Simulation summary

Within DFT-r2SCAN, In5NP3As(010) surface (Cm, #8) (6.1 Å thick film) is found to have an average nearest-neighbor distance of 2.383 angstrom, an extent of the slab's atomic coordinates along the surface normal of 4.916 angstrom and a min. internuclear distance of 2.079 angstrom.